Ni2Si(111) surface in Fm-3m, cubic, film thickness 9.1 Å by LDA -> electron work function 4.6 eV; vs experimental value: Ni2Si (Pnma): work function 4.9 eV
LaAg2Zn2, (100) film, about 8 Å thick (on the ordered crystal's own axes) by GGA-PBEsol -> electron work function 3.6 eV
LaPtPdGa2(100) surface in P4/nmm, tetragonal, film thickness 4.3 Å by r²SCAN -> electron work function 3.1 eV
ScPd2Pb in Fm-3m, (110) surface, 4.7 Å film by r²SCAN -> electron work function 3.8 eV
Rh7Co2(0001) surface in P-31m, trigonal, film thickness 12.8 Å by HSE (remark: not the ground state) -> electron work function 4.9 eV
Cu2O3(110) surface in Fdd2, orthorhombic, film thickness 7.5 Å by r²SCAN -> electron work function 5.5 eV
MoNi2Si2(100) surface in P4/mbm, tetragonal, film thickness 10.1 Å by GGA-PBEsol -> electron work function 5.2 eV
Ca2PdIn in P4/mmm, (110) surface, 7.4 Å film by r²SCAN -> electron work function 3.2 eV
La6CN2 in P-1, (110) surface, 6.2 Å film by HSE -> electron work function 2.5 eV
Ta3W2Mo(11-20) surface in P3m1, trigonal, film thickness 9.1 Å by r²SCAN -> electron work function 4.8 eV
AuCu3In(001) surface in Imma, orthorhombic, film thickness 19.1 Å by r²SCAN -> electron work function 4.3 eV
Rh2CoSe6(110) surface in C2/m, monoclinic, film thickness 14.3 Å by HSE -> electron work function 5.4 eV
TiZnGa(11-20) surface in P-6m2, hexagonal, film thickness 12.5 Å by GGA-PBEsol -> electron work function 4.7 eV
Pt5Ag6, (100) film, about 9 Å thick ({211} on the underlying cubic axes), with Pd for the outermost Pt by r²SCAN -> electron work function 4.7 eV
ScAu5(010) surface in C2/m, monoclinic, film thickness 6.1 Å by GGA-PBEsol -> electron work function 4.7 eV
Sr3Au4Al2(010) surface in C2/m, monoclinic, film thickness 4.6 Å by r²SCAN -> electron work function 3.1 eV